DFT results

Within optB88-vdW, Ca₂LaYIr₂Zn₂ (C2) (remark: doubtful: it includes the strain energy of another functional's geometry) is found to have an E_form of -0.54 eV per atom.
Within LDA, Rb₂NbO₃F (I4mm) (remark: doubtful: it includes the strain energy of another functional's geometry) is found to have an E_form of -2.95 eV per atom.
Within LDA, Ag7AuAl2Sb (Cm) (remark: doubtful: it includes the strain energy of another functional's geometry) is found to have an E_form of -0.06 eV per atom.
Within HSE06, MnSi2 (I4/mmm) (remark: doubtful: it includes the strain energy of another functional's geometry) is found to have an E_form of 0.15 eV per atom.
A 2D form of InGaSTe (R3m) (1 layer) was studied in LDA (remark: doubtful: it includes the strain energy of another functional's geometry), where its E_form equals -0.40 eV per atom.
Within rVV10, a 2D form of ordered In₀.₅Ga₀.₅Se (Pmm2) (1 layer) is found to have an E_form of -0.43 eV per atom.
Within PET-MAD-S 1.6 (machine-learned potential), Fr₅BrClI₃ (Cm) is found to have an E_form of -1.88 eV per atom.
Co₃PdNi₂ (P3m1) was studied in r²SCAN, where its E_form equals 0.07 eV per atom.
Ca₃Pt₂In₃ (P6̄2m) was studied in r²SCAN, where its E_form equals -0.76 eV per atom.
MgLa₆Sn (P4/mmm) was studied in OFR2, where its E_form equals -0.28 eV per atom.
Within HSE06, a 2D form of Zr₂WTiTe₈ (C2/m) (1 layer) (remark: doubtful: it includes the strain energy of another functional's geometry) is found to have an E_form of -0.63 eV per atom.
Within PET-OMat-S (machine-learned potential), Hf₂Zn₂Ga (Cmmm) is found to have an E_form of -0.28 eV per atom.